Relaxed structures from a DFT study of a free-standing 1.16 nm diameter [110] nanowire of AuAl2 (Fm-3m); 25 atoms per repeat

They can include metastable forms, forms that only their symmetry keeps from distorting, and reference structures, such as a clean host or a free molecule. Many lattices were held, and may come from another functional.

A wire (16 Al and 9 Au atoms), relaxed in PBEsol:
25
Lattice="4.2457 0 0 0 23 0 0 -11.5 19.9186" pbc="T F F"
Al 0 3.405 5.687
Al 2.123 6.977 5.731
Au 2.123 4.541 6.462
Au 0 8.191 6.507
Au 0 1.06 6.642
Al 2.123 2.124 7.395
Al 0 5.761 7.358
Al 2.123 9.327 7.393
Al 2.123 4.506 9.08
Al 0 8.198 9.082
Al 0 0.941 9.172
Au 2.123 9.45 9.933
Au 2.123 2.05 9.986
Au 0 5.75 9.959
Al 0 10.559 10.746
Al 0 3.302 10.837
Al 2.123 6.994 10.839
Al 2.123 2.173 12.526
Al 2.123 9.376 12.523
Al 0 5.739 12.56
Au 0 10.44 13.276
Au 0 3.309 13.411
Au 2.123 6.959 13.457
Al 2.123 4.523 14.188
Al 0 8.095 14.232

A wire (16 Al and 9 Au atoms), relaxed in r2SCAN:
25
Lattice="4.2457 0 0 0 23 0 0 -11.5 19.9186" pbc="T F F"
Al 0 3.41 5.688
Al 2.123 6.972 5.728
Au 2.123 4.536 6.461
Au 0 8.181 6.521
Au 0 1.064 6.645
Al 0 5.749 7.348
Al 2.123 2.123 7.394
Al 2.123 9.331 7.396
Al 2.123 4.51 9.082
Al 0 8.212 9.089
Al 0 0.943 9.175
Au 2.123 9.453 9.938
Au 2.123 2.047 9.981
Au 0 5.75 9.959
Al 0 10.557 10.744
Al 0 3.288 10.829
Al 2.123 6.99 10.836
Al 2.123 2.169 12.522
Al 2.123 9.377 12.524
Al 0 5.751 12.571
Au 0 10.436 13.273
Au 0 3.319 13.398
Au 2.123 6.964 13.458
Al 2.123 4.528 14.19
Al 0 8.09 14.23
